clean Si₀.₇₅Ge₀.₂₅(001)-(2×1), coherently strained to the Si lattice constant (−1.0%), reaction SiH4(g) → SiH3* + H* (dissociative adsorption) at the two atoms of one dimer (bare Ge and bare Ge), 2.36 nm² slab cell by HSE06-D3(BJ)//r2SCAN+rVV10 (remark: r2SCAN+rVV10 missed its lab check on barriers; one random arrangement of the alloy) => energy barrier measured from the adsorbed state 0.70 eV, relative energy of the transition state (zero = separated reactants) 0.19 eV, Ea,rev 1.85 eV, overall energy barrier (largest rise from any state to a later one) 0.70 eV
a-SiO₂ surface with OH coverage of 4.1 nm⁻², etch step (*O)3SiF + HBr(g) → (*O)2SiBrF + *OH (HBr breaking the Si-O back bond), fourfold-coordinated Si, initially 1.56 Å from F and 1.61/1.62/1.63 Å from its O neighbors, 1.63 Å bond dissociates, 1.45 nm² simulation cell by r2SCAN+rVV10 (remark: this method missed its lab check on barriers; one patch of a glass that a learned potential made; one site of one small amorphous model; the surface is metastable, as it has a lower form) => activation energy Ea with respect to the adsorbed reactant state 1.28 eV, transition state energy ETS referenced to the free reactants 0.74 eV, Ea,rev 1.61 eV
molybdenum (110) surface with an ordered (2×1) oxygen adlayer in three-fold hollows at half-monolayer coverage, reaction aniline → C6H6N* + H* (by C-H scission, on the surface's metal atoms), lateral cell area: 1.12 nm² by r2SCAN+rVV10 (remark: this method missed its lab check on barriers) => reaction barrier from the adsorbed state 1.24 eV, ΔETS (vs. separated reactants) -0.14 eV
clean Ge(100)-p(2×2) with buckled dimers, reaction SiCl4 → SiCl3* + Cl*, lateral cell area: 1.28 nm² by r2SCAN+rVV10 (remark: this method missed its lab check on barriers; a lower path may exist) => reaction barrier from the adsorbed state 0.44 eV, ΔETS (vs. separated reactants) 0.01 eV
otherwise clean GaAs(001)-β2(2×4), reaction AsH3(g) + CH3* → AsH2* + CH4(g) (exchange with a surface group; the molecule's H atom bonds to the surface group's C atom, and the rest of the molecule stays on the surface) at a surface Ga atom at the trench's edge, a neighbouring As bears H, 2.55 nm² cell by RPBE//r2SCAN+rVV10 (remark: not checked against measurements) => energy barrier measured from the adsorbed state 1.39 eV, relative energy of the transition state (zero = separated reactants) 1.39 eV, reverse reaction barrier relative to the adsorbed product state 1.47 eV
bare TiN(100), reaction [CO2]H* + RuO4 → [CO2]ORuO2(OH)* at a full inhibitor layer of HCOOH (bound by HCOOH → CHO2* + ½ H2; 5.6 per nm²), 1.78 nm² cell by r2SCAN+rVV10 (remark: not checked against measurements; its electronic state is in doubt; the adsorbed precursor is ionized, so this holds only at about one per cell) => reaction barrier from the adsorbed state 0.44 eV
fluorinated (1̄11)-oriented slab of monoclinic HfO₂ with 18.3 × 10¹⁴ fluorine atoms per cm², etch step *HfF4 + HCl(g) → *HfF4-Cl + H (on 1 O) (HCl splitting its H-Cl bond), initial Hf site coordination: 3 O at 1.96/1.98/2.22 Å + 4 F at 2.01/2.05/2.14/2.34 Å, A_cell = 1.31 nm² by ωB97M-V//r2SCAN+rVV10 (remark: not checked against measurements; the surface is metastable, as it has a lower form) => energy barrier from the adsorbed state 1.18 eV, apparent activation barrier relative to the separated reactants 0.82 eV, reverse reaction barrier 0.14 eV, overall barrier (largest rise from any state to a later one) 1.18 eV
H-covered InP(001)-2×2, reaction InCH3(g) + H* → InH(CH3)* (insertion in a surface bond) at a surface P atom, one H on each dimer, 1.39 nm² cell by rev-vdW-DF2//r2SCAN+rVV10 (remark: not checked against measurements; a lower path may exist) => energy barrier measured from the adsorbed state 0.73 eV, relative energy of the transition state (zero = separated reactants) 0.01 eV, Ea,rev 1.00 eV
bare (110) face of tungsten, reaction SiMe(NMe2)3 → SiMe(NMe2)2* + NMe2* (SiMe(NMe2)3 = tris(dimethylamino)(methyl)silane), lateral cell area: 1.13 nm² by r2SCAN+rVV10 (remark: this method missed its lab check on barriers) => reaction barrier from the adsorbed state 0.05 eV, ΔETS (vs. separated reactants) -1.93 eV
clean (001) surface of C54-TiSi₂, reaction Ru(tmm)(CO)3 → Ru(tmm)(CO)2* + CO* (Ru(tmm)(CO)3 = tricarbonyl(trimethylenemethane)ruthenium) at a full inhibitor layer of acetic acid (bound by AcOH → C2H3O2* + H*; 3.2 per nm²), less one molecule per cell,, lateral cell area: 1.57 nm² by optB88-vdW//r2SCAN+rVV10 (remark: not checked against measurements; a spectator ligand has slipped on or left its metal; from a constrained structure, not a true saddle; its electronic state is in doubt; the slab has a lower form) => reaction barrier from the adsorbed state 0.78 eV
AlN(0001), with NH2 on three in four of the top Al atoms and NH3 on the rest, reaction N-H* + SiMe2(NMe2)2 → N-SiMe2(NMe2)* + HNMe2 (SiMe2(NMe2)2 = bis(dimethylamino)dimethylsilane), 1.00 nm² cell by ωB97M-V//r2SCAN+rVV10 (remark: r2SCAN+rVV10 missed its lab check on barriers; the polar slab has an unscreened field) => reaction barrier from the adsorbed state 2.54 eV, ΔETS (vs. separated reactants) 1.86 eV
Si(001)-(2×1) with all other surface sites capped by H, reaction SiH2Cl* + H* → SiH2* + HCl(g) (elimination from an adsorbed fragment; the group's Cl leaves with the other site's H, and its Si atom bonds to that site) at neighbouring atoms of two dimers in one row (Ge-SiH2Cl and Ge-H), 2.36 nm² slab cell by HSE06-D3(BJ)//r2SCAN+rVV10 (remark: not checked against measurements) => activation energy relative to the initial point of the path 2.72 eV, reverse reaction barrier relative to the adsorbed product state 1.09 eV
slab of Si(110) whose top-layer atoms are each capped with one H, etch step (*Si)(*SiH)2Si(OH) + H2O(g) → (*SiH)2Si(OH)2 + *SiH (H2O breaking the Si-Si back bond), periodic slab with a lateral area of 1.25 nm² by r2SCAN+rVV10 (remark: this method missed its lab check on barriers) => activation energy Ea with respect to the adsorbed reactant state 1.47 eV, transition state energy ETS referenced to the free reactants 1.07 eV, Ea,rev 1.61 eV
hydrogenated amorphous silicon carbonitride (a-SiCN:H, 39 at.% H, Si₃₆N₂₂C₂₈H₅₄ cell), reaction Si-N + HBr → Si-Br + H-N of one molecule with one Si-N bond, for the bond with the lowest-energy transition state found by rev-vdW-DF2 on r2SCAN+rVV10 geometries (remark: barely checked against measurements; the glass is a bond-switching model; probably about 0.2 eV too low, to judge by coupled cluster on molecules) => activation barrier ΔE‡ referenced to the molecule's most stable precursor state at the bond 0.30 eV
Ir(111) with 1.0 O per nm² on its terrace, etch step *IrO2 + *O → IrO3(g) (the Ir is an adatom, and takes O from the terrace), 1.02 nm² cell by rev-vdW-DF2//r2SCAN+rVV10 (remark: not checked against measurements; a higher saddle may lie on the way) => activation energy barrier 1.01 eV, activation energy of the reverse reaction, measured from the adsorbed products 0.10 eV
amorphous Si3N4 with 4.3 NH2 and 4.3 NH per nm², reaction N-H* + Ru(PhEt)(Et-chd) → N-Ru(PhEt)(Et-chd·H)* (Ru(PhEt)(Et-chd) = (1-ethyl-1,4-cyclohexadiene)(ethylbenzene)ruthenium), 1.16 nm² cell by HSE06-D3(BJ)//r2SCAN+rVV10 (remark: r2SCAN+rVV10 missed its lab check on barriers; a lower path may exist; crowded by its periodic images; its edge-sharing tetrahedra may be unusually reactive; one patch of a glass that a learned potential made; the slab has a lower form) => reaction barrier from the adsorbed state 2.04 eV
amorphous Al2O3 with 7.2 OH per nm², reaction C2H5S2* + H* → ethanedithiol at a full inhibitor layer of 1,2-ethanedithiol (bound by ethanedithiol + OH* → C2H5S2* + H2O; 2.7 per nm²), 1.11 nm² cell by r2SCAN+rVV10 (remark: this method missed its lab check on layers' densities and losses; one patch of a glass that a learned potential made; the reference surface relaxed to a lower form; the slab has a lower form) => activation energy Ea 0.33 eV, reaction energy with products adsorbed 0.07 eV, reaction energy to the separated products 1.18 eV, desorption energy E_des of the gas-phase product 1.11 eV
clean SrO-terminated (001) surface of tetragonal SrTiO₃, etch step PF3(g) → F (on 3 Sr and 1 Ti) + PF2 (on 1 O and 2 Sr) (PF3 breaking its P-F bond), lateral cell area of 1.21 nm² by r2SCAN+rVV10 (remark: not checked against measurements; the path starts from an adduct; the saddle covers only a later part of the step; the saddle may be that of another motion) => forward activation energy, relative to the initial state (IS) 0.10 eV, apparent activation barrier relative to the separated reactants -2.77 eV, overall barrier (largest rise from any state to a later one) 0.10 eV
NiAl(110) with 1.1 Cl per nm² on its terrace, etch step *Ni + *Cl → NiCl(g) (the Ni is an adatom, and takes Cl from the terrace), 0.92 nm² cell by RPBE//r2SCAN+rVV10 (remark: not checked against measurements; another form of the site takes a further ligand with no barrier) => activation energy barrier -0.05 eV, activation energy of the reverse reaction, measured from the adsorbed products 0.52 eV
bare (111) face of platinum, reaction Ru(chd)(CO)3 → RuC9H8O3* (in which its Ru-C bond parts; Ru(chd)(CO)3 = tricarbonyl(1,3-cyclohexadiene)ruthenium), lateral cell area: 1.07 nm² by rev-vdW-DF2//r2SCAN+rVV10 (remark: r2SCAN+rVV10 missed its lab check on barriers; its electronic state is in doubt; the adsorbed molecule has a nearly broken bond; the saddle may be that of another motion) => reaction barrier from the adsorbed state 2.03 eV
a-Zn₂SiO₄, reaction Si-O + HF → Si-F + H-O of one molecule with one Si-O bond, arithmetic mean across 2 typical bonds by rev-vdW-DF2 on r2SCAN+rVV10 geometries (remark: barely checked against measurements; a learned potential made the glass; probably about 0.2 eV too low, to judge by coupled cluster on molecules; the search is unsure in glasses with a metal; many such bonds gave no path; the molecule may have easier ways to react; at some sites a higher saddle may lie on the way; at some sites it includes the molecule's move from another atom, where it may react more easily; at some sites the molecule is no longer intact at the start) => activation barrier ΔE‡ referenced to the molecule's most stable precursor state at the bond 0.48 eV
otherwise clean Si(001) 2×1 surface with one substitutional Sn atom dimerised with the first atom, reaction H* + H* → H2(g) (recombinative desorption) at neighbouring atoms of two dimers in one row (Si-H and Si-H), 2.36 nm² slab cell by r2SCAN+rVV10 (remark: this method missed its lab check on barriers) => barrier height 2.07 eV, reverse reaction barrier relative to the adsorbed product state 0.26 eV
Cu₂O(100) with 5.6 bridging OH/nm² (model of native copper oxide), reaction [C6H6N]* + MoCl5 → Cl* + [C6H6N]MoCl4 at a full inhibitor layer of aniline (bound by aniline + OH* → C6H6N* + H2O; 4.2 per nm²), less one molecule per cell,, lateral cell area: 1.43 nm² by rev-vdW-DF2//r2SCAN+rVV10 (remark: not checked against measurements; a structure isn't fully relaxed; from a constrained structure, not a true saddle; the adsorbed precursor is ionized, so this holds only at about one per cell) => reaction barrier from the adsorbed state 1.62 eV
a-Na₂Si₂O₅, reaction Si-O + H2O → Si-OH + H-O of one molecule with one Si-O bond, local geometry of one site picked for a low-energy final state: 1.67 Å bond from the attacked Si (4 O ligands) to the leaving O (bound to 2 Si and 1 Na, angles to the bond 92° and 150°) by PBE0-D3(BJ) on r2SCAN+rVV10 geometries (remark: barely checked against measurements; a learned potential made the glass; other bonds change too; probably about 0.2 eV too low, to judge by coupled cluster on molecules; the search is unsure in glasses with a metal; includes the molecule's move from another atom, where it may react more easily) => activation barrier ΔE‡ referenced to the molecule's most stable precursor state at the bond 0.78 eV